Calculated properties

At the r²SCAN level, monoclinic As4CaIn2Sr2 (space group C2/m) shows a hole mass (harmonic mean over directions) of 0.541 m_e.

At the GGA-PBEsol level, trigonal BaCoO6Os (space group P312) (remark: doubtful: the gap is so narrow that the bands may be inverted) shows a hole mass (harmonic mean over directions) of 6.131 m_e.

At the WC level, monoclinic La2NaS2Se2Tl (space group P2/m) shows a hole mass (harmonic mean over directions) of 0.330 m_e, a shear modulus (Hill average) of 22.44 GPa, a Young's modulus (Hill average) of 57.03 GPa, a Poisson's ratio (Hill average) of 0.271, a longitudinal speed of sound in a polycrystal of 3.689 km/s and a transverse speed of sound in a polycrystal of 2.068 km/s.

At the r2SCAN+D3(BJ)-ATM level, a 2D sheet of monoclinic Al3B5N5P3 (space group Cm) (2 layers) shows a hole mass (harmonic mean over directions) of 0.308 m_e.